Computed values

According to mBEEF, Y3PdCu2 in P4/mmm has a near-Fermi-level density of states (DOS, window half-width ≈ 0.2 eV) of 0.698 states/eV per atom. At the HISS level, Y4PdAg2Ga(10-10) in R-3m (5.8 Å thick layer) shows a near-Fermi-level density of states (DOS, window half-width ≈ 0.2 eV) of 0.686 states/eV per atom. According to OFR2, NiCuIn4(101) in P4/mmm (14.3 Å thick layer) (remark: doubtful) has a near-Fermi-level density of states (DOS, window half-width ≈ 0.2 eV) of 0.478 states/eV per atom. According to r²SCAN+SOC, the (100) surface of TaNb2Ru5 in Pbam (10.8 Å film) has a near-Fermi-level density of states (DOS, window half-width ≈ 0.2 eV) of 0.646 states/eV per atom.